{"formula": "Ba5Sb4", "sg": "Cmce", "case": "H_{i}, under the most favorable growth conditions for the defect", "xc": "r²SCAN+rVV10 with HSE06 band edges", "formation energy with Fermi level at valence band top (charge +1) [eV]": 0.79, "formation energy with Fermi level at valence band top (charge 0) [eV]": 1.15, "formation energy with Fermi level at valence band top (charge -1) [eV]": 1.75}
{"formula": "TiW", "sg": "Fd-3m", "case": "neutral V_{Ti}, Ti-rich regime", "xc": "r2SCAN", "unrelaxed formation energy [eV]": 2.95, "change of net moment [μB]": -0.6}
{"formula": "LuNixFe1−xO3 (x = 0.25)", "sg": "Pnma", "case": "substitutionally disordered alloy", "xc": "r²SCAN+U", "mean nearest neighbour distances (Ni–O) [Å]": 1.97, "mean nearest neighbour distances (Fe–O) [Å]": 2.01}
{"formula": "monoclinic HfO2", "sg": "P21/c", "case": "S on O's site next to Sr on Hf's site", "xc": "r2SCAN", "transition level above valence band (+2/0) [eV]": 1.28, "transition level above valence band (0/-2) [eV]": 1.82}
{"formula": "Ti3Ni4(14-50) slab", "sg": "R-3", "case": "top layer TiNi, then TiNi2", "xc": "r2SCAN", "tensile surface stress averaged over directions [N/m]": 3.0}
{"formula": "Ba5Sr4In4(100) slab", "sg": "I4/m", "case": "top layer Ba, then BaSrIn", "xc": "r2SCAN", "work function [eV]": 2.29}
{"formula": "SrVO2(SeO3)F", "sg": "Pbca", "case": "Mo_{V}", "xc": "r²SCAN with HSE06 band edges", "emission width at 300 K (hole capture at charge 0) [eV]": 0.70}
{"formula": "Ag2PO3F", "sg": "C2/c", "case": "O on F's site", "xc": "HSE06", "remark": "further charges may be stable", "transition level above valence band (0/-1) [eV]": 0.72, "transition level below conduction band (0/-1) [eV]": 1.95}